Computed values

[rev-vdW-DF2] Zr(CH2)(CH3)* → Zr(CH3)* + CH2* step on Al-terminated D0₂₃ ZrAl3(110) (remark: the saddle has no imaginary mode on a rigid slab): stretched Zr-C bond length in the TS geometry (bond breaking) = 2.97 Å, net charge on the adsorbate at the saddle point (Bader partitioning) = -1.31 e, change in forward activation energy on including zero-point energy = 0.01 eV